Formula; Symmetry; Case; Functional; Remark; Result
TbZr₂Te₄; C2/m, No. 12; (101)-oriented surface; PET-MAD, on structures that it relaxed and DFT didn't; on (101), N next to Zr, H to Te and Zr; "energy barrier for dissociating gaseous NH₃ on the surface from a machine learning force field (MLFF), with structures optimised by the same model 1.05 eV; activation energy for NH₃* dissociation (ML potential energies and geometries) 2.15 eV; transition-state energy for NH₃ dissociation (MLIP energies and geometries) 1.05 eV"
TiWO₄; I4₁md, No. 109; (100)-oriented surface; PET-MAD, on structures that it relaxed and DFT didn't; on (100), N next to W, H to Ti; "energy barrier for dissociating gaseous NH₃ on the surface from a machine learning force field (MLFF), with structures optimised by the same model 0.37 eV; activation energy for NH₃* dissociation (ML potential energies and geometries) 2.40 eV; transition-state energy for NH₃ dissociation (MLIP energies and geometries) 0.37 eV; MLIP energy of adjacent coadsorbed NH₃ fragments (MLIP-relaxed structures) -0.17 eV"
La₂BiN; P4/nmm, No. 129; (100)-oriented surface; PET-MAD, on structures that it relaxed and DFT didn't; on (100), with the saddle 0.39 eV below the gas; energy barrier for dissociating gaseous NH₃ on the surface from a machine learning force field (MLFF), with structures optimised by the same model 0.00 eV
Sr₃Ca₂As₃; P6₃/mcm, No. 193; (0001)-oriented surface; PET-MAD, on structures that it relaxed and DFT didn't; on (0001), N next to Ca, H to As, Ca and Sr; "energy barrier for dissociating gaseous NH₃ on the surface from a machine learning force field (MLFF), with structures optimised by the same model 0.11 eV; activation energy for NH₃* dissociation (ML potential energies and geometries) 1.06 eV; transition-state energy for NH₃ dissociation (MLIP energies and geometries) 0.11 eV"
K₄SnO; F4̄3m, No. 216; (311)-oriented surface; PET-MAD, on structures that it relaxed and DFT didn't; on the second side of (311), with the saddle 0.63 eV below the gas; energy barrier for dissociating gaseous NH₃ on the surface from a machine learning force field (MLFF), with structures optimised by the same model 0.00 eV